The (100) face of BiBa4I5 (#71) (5.2 Å film) was studied in PBEsol, where its surface energy equals 0.29 J/m2.

Within r2SCAN+D4+SOC, the (010) face of AlIn4P2As3 (#8) (6.3 Å film) (remark: doubtful: it includes the strain energy of another functional's geometry) is found to have a surface energy of 0.81 J/m2.

The (11-20) face of ZnNiIrBa (#160) (4.3 Å film) was studied in r2SCAN+rVV10, where its surface energy equals 1.33 J/m2.

The (100) face of Cu2NiSi (#119) (7.2 Å film) was studied in MACE-MPA-0 (machine-learned potential), where its surface energy equals 1.57 J/m2.

The (100) face of Ni2YB2C (#139) (3.5 Å film) was studied in MACE-MPA-0 (machine-learned potential), where its surface energy equals 1.93 J/m2.

Within HSE06, the (0001) face of Pd6Y2B (#166) (18.5 Å film) (remark: doubtful: it includes the strain energy of another functional's geometry) is found to have a surface energy of 1.32 J/m2.

The (10-10) face of Sr6SiSn2 (#189) (7.5 Å film) was studied in LDA (remark: doubtful: it includes the strain energy of another functional's geometry), where its surface energy equals 0.86 J/m2.

The (11-20) face of NbZr2HfN4 (#166) (6.4 Å film) was studied in optB88-vdW (remark: doubtful: it includes the strain energy of another functional's geometry), where its surface energy equals 2.84 J/m2.

The (101) face of AlRh5Ti4 (#123) (5.7 Å film) was studied in PBEsol, where its surface energy equals 2.51 J/m2.

The (010) face of BiRuAs (#14) (9.7 Å film) was studied in HSE06 (remark: doubtful: it includes the strain energy of another functional's geometry), where its surface energy equals 0.86 J/m2.

The (010) surface of LuHOSe (P21/m) (5.8 Å film) was studied in HSE06, where its surface energy equals 0.69 J/m2.

The (010) surface of YSc5S6 (C2/m) (16.5 Å film) was studied in PET-MAD-S 1.6 (machine-learned potential), where its surface energy equals 1.19 J/m2.